| Formula | Space group | Case | Functional | Remark | Result |
|---|---|---|---|---|---|
| 4H-SiC | - | O-As pair (O_C–As_Si), 4H host, complex of charge +1 spanning the C site (4 Si atoms 1.88–1.90 Å away) and the Si site (4 C atoms 1.88–1.89 Å away) | DFT-r2SCAN | such values missed their lab check | initial-state Si 2p core-level binding energy shift relative to the pristine crystal for an atom 2.2 Å from the defect center 1.29 eV; Si 2p binding energy shift from the defect-free crystal in the initial-state approximation, for one atom 2.3 Å from the defect centre (lower value of 2 site types at this distance) 1.18 eV; initial-state chemical shift of the silicon 2p binding energy, referenced to the perfect lattice, for the atom with the higher value of 2 distinct kinds lying 2.3 Å from the centre of the defect 1.29 eV; C 1s binding energy shift from the defect-free crystal in the initial-state approximation, for one atom 2.7 Å from the defect centre (lower value of 2 site types at this distance) 0.67 eV; initial-state C 1s core-level binding energy shift relative to the pristine crystal, averaged over 2 atoms at 2.7 Å from the defect center (higher value of 2 inequivalent site types at that distance) 0.77 eV; initial-state C 1s core-level binding energy shift relative to the pristine crystal for an atom 2.9 Å from the defect center 0.78 eV |
| diamond cubic Si | - | H-Pd pair (Hᵢ–Pd_Si), net charge -1 e | DFT-r2SCAN | such values missed their lab check; the ground state's spin is unsure; one k-point can split like atoms by about 0.3 eV; the frozen core may make Si's shifts 10 to 20% too large | Si 2p binding energy shift from the defect-free crystal in the initial-state approximation, for one atom 3.5 Å from the defect centre (lower value of 2 site types at this distance) -0.34 eV; initial-state chemical shift of the silicon 2p binding energy, referenced to the perfect lattice, for the atom with the higher value of 2 distinct kinds lying 3.5 Å from the centre of the defect -0.19 eV; initial-state Si 2p core-level binding energy shift relative to the pristine crystal for an atom 3.6 Å from the defect center -0.23 eV; initial-state Si 2p core-level binding energy shift relative to the pristine crystal for an atom 3.8 Å from the defect center -0.23 eV; Si 2p binding energy shift from the defect-free crystal in the initial-state approximation, for one atom 4.0 Å from the defect centre (lower value of 2 site types at this distance) -0.46 eV; initial-state chemical shift of the silicon 2p binding energy, referenced to the perfect lattice, for the atom with the higher value of 2 distinct kinds lying 4.0 Å from the centre of the defect -0.25 eV |
| α-quartz SiO₂ | - | Be substitutional on Si, net charge -2 e | DFT-r2SCAN | such values missed their lab check; the frozen core may make Si's shifts 10 to 20% too large | initial-state contribution to the Si 2p XPS binding-energy shift from the pristine crystal, averaged over 4 atoms 3.0 Å from the defect centre -2.56 eV |
| β-Si₃N₄ | - | H interstitial, net charge +1 e | DFT-r2SCAN | such values missed their lab check; the frozen core may make Si's shifts 10 to 20% too large | initial-state contribution to the Si 2p XPS binding-energy shift from the pristine crystal, averaged over 3 atoms 2.2 Å from the defect centre 0.91 eV; initial-state contribution to the Si 2p XPS binding-energy shift from the pristine crystal, averaged over 3 atoms 2.5 Å from the defect centre 0.64 eV |
| Si2N2O | Cmc21 | C on N's site, charge -1 | DFT-r2SCAN | such values missed their lab check; the frozen core may make Si's shifts 10 to 20% too large | initial-state contribution to the Si 2p XPS binding-energy shift from the pristine crystal, averaged over 3 atoms 1.7 Å from the defect centre -1.58 eV; initial-state Si 2p core-level binding energy shift relative to the pristine crystal for an atom 3.1 Å from the defect center -0.68 eV; initial-state Si 2p core-level binding energy shift relative to the pristine crystal for an atom 3.3 Å from the defect center -0.67 eV |